Calculated properties

Cu2AuTaTe4 (P-42m), temperature: 900, bands: hse06, carriers: electrons, doping: 19
functional: AMSET without the carriers' screening of phonons (r2SCAN's bands fitted to HSE06's, with spin-orbit coupling)
mobility of electrons at 900 K by AMSET: 25 cm²/(V s)
mobility of electrons at 900 K by AMSET along the second-best axis: 29 cm²/(V s)
share of polar phonons in the pure crystal's scattering of electrons at 900 K: 81 %
rate at which polar phonons scatter electrons in the pure crystal at 900 K: 41.5 per ps
mobility with 10¹⁹ electrons per cm³ at 900 K by AMSET: 18 cm²/(V s)
conductivity with 10¹⁹ electrons per cm³ at 900 K by AMSET: 29 S/cm